Simulation summary

rev-vdW-DF2 predicts that the Si-terminated C49-TiSi2(021) slab (cell edges a < c < b) with adsorbed SiH2SiH2 has a shortest bond from adsorbate Si to surface Si of 2.31 Å, a shortest bond from adsorbate Si to surface Ti of 2.86 Å, a shortest bond from adsorbate H to surface Ti of 1.99 Å, a longest Si-H bond length within the adsorbate of 1.57 Å and a Si-Si bond length within the adsorbate of 2.36 Å. r2SCAN-D4//ωB97X-D3(BJ) predicts that the gas-phase dissociative electron attachment e⁻ + SiCl2(NEtMe) → SiCl(NEtMe)⁻ + Cl (remark: not checked against measurements) has a thermochemical threshold energy at 0 K of 2.59 eV. r2SCAN+rVV10 gives the etch step *TiF + *O + HF(g) + HF(g) → *TiF-F + *O-H + HF(g) (HF splitting its H-F bond over TiF and O, with a second HF as the proton's relay) on fluorinated rutile TiO2(110) surface with 5.2 terminal and 5.2 bridging F atoms per nm² (surface area of 1.15 nm² per cell) (remark: sensitive to the slab's thickness; the surface is metastable, as it has a lower form) a length of the new Ti-F bond in the product of 1.79 Å and a length of the new O-H bond in the product of 0.98 Å. r2SCAN+rVV10 gives polar orthorhombic HfO2 (space group Pca2_1) with 6.25% of the cations replaced by Al and 6.25% by Nb (zero external stress, one Hf28Al2Nb2O64 SQS supercell, one domain, index 1 for the long axis and 3 for the polar axis, pointing along P relative to fluorite) (remark: not checked against measurements) an elastic constant C11 of 345 GPa, an elastic constant C22 of 402 GPa, an elastic constant C33 of 403 GPa, an elastic constant C23 of 132 GPa, an elastic constant C13 of 97 GPa and an elastic constant C12 of 129 GPa. rev-vdW-DF2 gives cyclo[CH2CH2CH2CHCH]* ⟶ cyclo[CH2CH2CHCHCH]* + H* on TaSi2(10-12) with Si termination a C-H distance in the transition state (breaking bond) of 1.56 Å, a magnitude of the transition state's imaginary frequency (rigid slab) of 759 cm-1, a net Bader charge on the adsorbate in the transition state of -0.99 e and a zero-point correction to the forward barrier of -0.15 eV. r2SCAN+rVV10 predicts that GaN (wurtzite), Ca content 16.7% and Ti content 16.7% of cation sites ((0001) film, εxx = εyy = -2%, single SQS cell (Ga32Ca8Ti8N48)) has an effective coordination number of Ga of 3.9, a mean bond length of Ga of 1.941 Å, an effective coordination number of Ca of 4.0, a mean bond length of Ca of 2.258 Å, an effective coordination number of Ti of 3.9 and a mean bond length of Ti of 1.914 Å. LAK on r2SCAN geometries predicts that an In atom (bonded to 6 O; 2.93 Å from the defect) at interstitial H (charge +1; as a hydroxyl; nearest metals Ga at 2.3 Å, Zn at 2.6 Å, In at 2.8 Å, In at 2.9 Å and In at 3.0 Å) in amorphous InGaZnO4 (a-InGaZnO4) (remark: such values missed their lab check, which had only other elements; a learned potential made the glass; includes a lasting rearrangement of the glass) has a quadrupole coupling C_Q of ¹¹⁵In of -142 MHz. r2SCAN+rVV10 predicts that one Ar atom in BPSG (Si28B6P4O75 model, Si:B:P = 14:3:2) (at rest in the lowest-energy site of one cell, centered 2.93 Å from the nearest atom of the pristine glass, shortest contact Ar–O 3.09 Å) (remark: the glass is a bond-switching model) has a Bader charge of Ar of 0.00 e, a largest displacement of an atom of the glass of 1.07 Å, a strain energy of the glass of 0.05 eV and a strain energy that stays once the gas is removed of 0.04 eV. r2SCAN+rVV10//rev-vdW-DF2 gives Rh(CO) adsorbed on the Rh(111) surface (remark: the same calculation in rev-vdW-DF2 missed its lab check; the slab's lower magnetic state isn't used) a formation energy (against Rh(s), CH4(g), H2O(g) and H2(g)) of 2.22 eV. rev-vdW-DF2 predicts that the reaction Al(C2H5)3Cl* + Rh(PF3)2* → Al(C2H5)2Cl* + Rh(C2H5)(PF3)2* on Al/Rh-terminated RhAl(110) (remark: this method missed its lab check; only an estimate, as no saddle converged; further bonds break past the saddle) has an activation barrier from the separately adsorbed reactants of 1.07 eV. r2SCAN + Landauer transport predicts that H at the asymmetric 31° grain boundary (-5 -3 4)/(-3 2 1) in θ-CuAl2 (lowest arrangement found, 3.63 solute atoms per nm²) (remark: this method missed its lab check on pure metals' clean boundaries) has a specific resistance added to the clean boundary's of 0.184 fΩ m², a specific resistance of 1.18 fΩ m², a mean electron reflection probability (incident from the (-5 -3 4) grain) of 53.6 %, a mean electron reflection probability (incident from the (-3 2 1) grain) of 52.1 % and a Landauer conductance per area of 0.4465 ×10¹⁵ S/m². DLPNO-CCSD(T)/CBS//B3LYP-D4 plus ωB97M-V/SMD solvation predicts that the aqueous cleavage of the B-O bond of BF2-OSi(OH)3 (a cluster model of borosilicate glass) by HF (3 further explicit waters, etchant at 1 mol/L, associative path) (remark: this method missed its lab check; the change with temperature is unreliable; rough, as its top isn't a saddle) has a log10 of the Eyring rate per bond in s⁻¹ (80 °C, 1 mol/L of etchant) of 2.1. transition-state theory on r2SCAN+rVV10 predicts that the reaction O-[C3H9Si]* + MoCl5 → O-MoCl4* + [C3H9Si]Cl at a full inhibitor layer of (dimethylamino)trimethylsilane (bound by SiMe3(NMe2) + H* → SiC3H9* + C2H7N; 2.5 per nm²), less one molecule per cell, on amorphous HfO2 with 6.7 OH/nm² (surface cell area 1.19 nm², p = 10 Pa) (remark: not checked against measurements; one patch of a glass that a learned potential made; other bonds change too; with estimated vibrations) has a log10 of the prefactor of the reaction from the adsorbed state in s⁻¹ (400 °C) of 13.2 and a log10 of the rate constant of the reaction from the adsorbed state in s⁻¹ (400 °C) of -5.3. scalar-relativistic r2SCAN predicts that a pair of neutral Tc and Tl atoms in vacuum (lowest-energy electronic solution found, head-on encounter, energy as ECM) (remark: not checked against measurements) has a distance of closest approach (at 300 eV) of 0.988 Å, a distance of closest approach (at 1000 eV) of 0.744 Å and a distance of closest approach (at 3000 eV) of 0.544 Å. HISS predicts that N on O's site in amorphous In-Ga-Zn oxide (In:Ga:Zn = 5:1:6) (at an O site originally bonded to Ga at 1.82 Å, Zn at 1.85 Å, In at 2.06 Å, Fermi level at the conduction band minimum, against ½N2 and ½O2) (remark: a learned potential made the glass; not checked against measurements, and a related check on crystals missed; one site in one model) has a formation energy (charge +1) of 5.43 eV and a formation energy (charge -1) of 3.66 eV. HSE06 on r2SCAN geometries predicts that an In atom (bonded to 6 O at 2.13 to 2.51 Å) in a-In–Ga–Zn–O with cation ratio In:Ga:Zn = 2:2:1 (pristine structure from quench run 8) (remark: such values missed their lab check, which had only other elements; a learned potential made the glass) has a quadrupole coupling C_Q of ¹¹⁵In of -146 MHz. r2SCAN+rVV10//rev-vdW-DF2 predicts that AlBrCl2 adsorbed on Al-terminated Al3Ta(110) (remark: the same calculation in rev-vdW-DF2 missed its lab check on binding energies) has a harmonic free energy of adsorption at 10 Pa (200 °C) of -1.15 eV, a harmonic free energy of adsorption at 10 Pa (300 °C) of -0.89 eV and a harmonic free energy of adsorption at 10 Pa (400 °C) of -0.63 eV. r2SCAN-D4//ωB97X-D3(BJ) gives gaseous HfCl(OMe)2 (name: chlorodimethoxohafnium) (remark: not checked against measurements) a vertical ionization energy of 6.87 eV, an adiabatic ionization energy of 6.53 eV, a vertical electron affinity of 0.43 eV, an adiabatic electron affinity of 0.46 eV and an anion vertical detachment energy of 0.53 eV. a mean-field microkinetic model on optB88-vdW//rev-vdW-DF2 (worse than guessing on published processes) predicts that thermal ALD of Ru on Ru(10-15) from Ru(acac)2(CO)2, then CH3OH (doses: 10 Pa for 2 s then 100 Pa for 10 s, with 5 s purges, acac: acetylacetonate) (remark: this model missed its lab check; every site acts as a step edge in the model; the precursor already loosens a ligand as it lands; the model has no sink for the precursor's carbon, so any that stays limits growth; no growth of Ru, with solid C favoured; that may be false, as this functional puts deposition too far uphill) has a net Ru growth per cycle (200 °C) of 0.00 atoms/nm², a net Ru growth per cycle (300 °C) of 0.00 atoms/nm² and a net Ru growth per cycle (400 °C) of 0.00 atoms/nm². r2SCAN+rVV10 predicts that the reaction C8H17S* + H* → OctSH at a full inhibitor layer of 1-octanethiol (bound by OctSH + OH* → C8H17S* + H2O; 4.5 per nm²) on amorphous Al2O3 with 7.2 OH/nm² (A = 1.11 nm² per cell) (remark: one patch of a glass that a learned potential made; the saddle may be that of another motion; the slab has a lower form) has a H-S distance at the transition state (a bond that the reaction forms) of 1.34 Å, a O-H distance at the transition state (a bond that the reaction breaks) of 4.06 Å, a S-Al distance at the transition state (a bond that the reaction breaks) of 2.47 Å, a lower bound on the transition state's imaginary frequency of 486 cm-1 and a zero-point correction to the activation barrier of -0.07 eV. DFT-HSE06 predicts that interstitial C in wurtzite AlN (P63mc) (net spin 1 μB at charge -1 and 0 μB at charge -2, in a metastable form at charge -1) (remark: such energies were too low in their lab check) has a vertical emission energy if radiative (electron capture at charge -1) of 0.36 eV, a vertical photoionization energy (electron release from charge -2) of 2.25 eV, a vertical emission energy if radiative (hole capture at charge -2) of 3.35 eV and a vertical photoionization energy (hole release from charge -1) of 5.24 eV. transition-state theory on HSE06-D3(BJ)//r2SCAN+rVV10 gives the etch step *NH2 + *NH → *N + NH3(g) (NH3 forming from NH2 and a neighbouring NH; once the site has reacted with 3 HF) on bare β-Si3N4(0001) (1.50 nm² cell) (remark: not checked against measurements; the initial surface may have a lower form; the products lie above the transition state; the surface is metastable, as it has a lower form) a log10 of the rate constant of crossing the barrier in s⁻¹ (25 °C) of -1.4, a log10 of the rate constant of crossing the barrier in s⁻¹ (250 °C) of 4.9 and a log10 of the rate constant of crossing the barrier in s⁻¹ (600 °C) of 8.4. PBE0-D3(BJ)//ωB97X-D3(BJ) gives the gas-phase ion-pair formation e⁻ + SnMe3(NSi2H6) → SnMe3⁺ + NSi2H6⁻ + e⁻ (remark: not checked against measurements) a thermochemical threshold energy at 0 K of 7.08 eV. DFT-HSE06 gives tungsten at an interstitial site (W_i) in 4H-SiC (4H polytype, charge +3, spin 1/2, about Cs symmetry, nucleus: C with 4 Si at 1.83 to 1.90 Å, 3.94 Å from the atom with the most spin, mean of 2 alike) an isotropic ¹³C hyperfine coupling a of 14.5 MHz, an axial ¹³C hyperfine coupling b (A∥ = a + 2b) of 1.78 MHz, a net spin on the atom (in its Voronoi cell) of 0.016 electrons, a net s spin on the atom (in its PAW sphere) of 0.002 electrons and a net p spin on the atom (in its PAW sphere) of 0.009 electrons. r2SCAN ΔSCF gives an O atom (of a hydroxyl; neighbours In at 2.25 Å (which has 5 O), In at 2.27 Å (6 O), In at 2.34 Å (6 O); H at 0.994 Å; 0.99 Å from the defect) at interstitial H (charge -1; as a hydroxyl; nearest metals Zn at 2.6 Å, In at 2.7 Å, In at 2.8 Å, Zn at 2.9 Å and Zn at 2.9 Å) in amorphous In-Zn-O with In:Zn = 1:3 (remark: a learned potential made the glass; it may ionize in a larger cell; metals trap two of the electrons, and in HSE06 such forms are almost never as stable as charge +1; without the cell's charged background, about 0.2 eV higher per unit of positive charge) a core-level O 1s binding-energy shift (relative to its element's mean in the defect-free film) of 1.24 eV. harmonic transition-state theory on r2SCAN+rVV10//rev-vdW-DF2 predicts that the reaction MoI* + H* → Mo* + HI* on Mo/N-terminated β-Mo2N(001) (remark: the same calculation in rev-vdW-DF2 missed its lab check on barriers; only an estimate, as no saddle converged) has a log10 of the forward rate constant in s⁻¹ (200 °C, per site at unit coverages) of -13.0, a log10 of the forward rate constant in s⁻¹ (300 °C, per site at unit coverages) of -8.2, a log10 of the forward rate constant in s⁻¹ (400 °C, per site at unit coverages) of -4.8 and a log10 of the backward rate constant in s⁻¹ (300 °C, per site at unit coverages) of 13.1. HSE06 ΔSCF gives an O atom (bonded to 2 Si at 1.64 Å with an angle of 136°; 3.5 Å from the defect's centre; 0.9 Å into the amorphous SiO2 from the Si/SiO2 interface at the channel's lower face) at a Si dangling bond (backed by three Si) (charge +1; 0.9 Å into the Si from the Si/SiO2 interface at the channel's lower face) in a stack of HfO2/SiO2 (La-doped) on Si(001) (remark: atoms' shifts narrowly missed their lab check; one small model of the interface) a core-level O 1s binding-energy shift (relative to the mean line inside the amorphous SiO2 on the channel's upper face without the defect) of -0.51 eV. HSE06-D3(BJ)//r2SCAN+rVV10 gives the reaction C3H9Si* + NH3 → C3H11NSi + H* at a full inhibitor layer of (dimethylamino)trimethylsilane (bound by SiMe3(NMe2) + H* → SiC3H9* + C2H7N; 0.7 per nm²) on SiOCH model surface of methylated a-SiO2 (2.8 Si-CH3/nm², 1.4 OH/nm²) (A = 1.45 nm² per cell) (remark: r2SCAN+rVV10 missed its lab check on layers' densities and losses; one patch of a glass that a learned potential made; the slab may have a lower form) an activation barrier (from the adsorbed state) of 1.47 eV, a transition-state energy (relative to the separated reactants) of 1.10 eV, a reaction energy (from the separated reactants to the adsorbed products) of 0.15 eV, a reaction energy (from the separated reactants to the separated products) of 1.10 eV and a desorption energy of the gaseous product of 0.95 eV. ωB97M-V//ωB97X-D3(BJ) predicts that the gas-phase dissociation MoCl5(NHMe)⁺ → MoCl4(NHMe)⁺ + Cl (remark: not checked against measurements; the ion is at best metastable) has a dissociation energy at 0 K of 0.94 eV. ωB97M-V with measured sublimation enthalpies and rev-vdW-DF2's formation energy of the solid predicts that the reaction 4 Ti(CH3)Cl3(g) + 5/2 [AlH(CH3)2]2(g) → TiAl2(s) + 3 TiCl4(g) + 3 Al(CH3)3(g) + 5 CH4(g) (remark: this method missed its lab check) has a reaction enthalpy at 298 K of -2.87 eV. transition-state theory on optB88-vdW//r2SCAN+rVV10 (no better than guessing on published processes) predicts that the initial uptake of bis(ethylcyclopentadienyl)ruthenium after the inhibitor acetic acid (100 Pa; a layer with a one-molecule gap in each cell wherever it stays) on clean TiN(100) vs. amorphous Si3N4 (4.3 NH2/nm², 4.3 NH/nm²) (precursor pressure of 10 Pa) (remark: r2SCAN+rVV10 missed its lab check on sticking probabilities; first steps on ideal surfaces, not a film's selectivity; one patch of a glass that a learned potential made; the slab has a lower form; this approach missed its lab check on selectivity; uptake on Si3N4 is rough; uptake on TiN(100) is rough) has a log10 of the uptake rate on TiN(100) over that on Si3N4 (250 °C) of 15.6 and a log10 of the uptake rate on TiN(100) over that on Si3N4 (350 °C) of 13.2. rev-vdW-DF2 predicts that adsorbed CH3CH2CH3 on the Al-terminated γ-TiAl(110) surface has a C-C bond length within the adsorbate of 1.53 Å.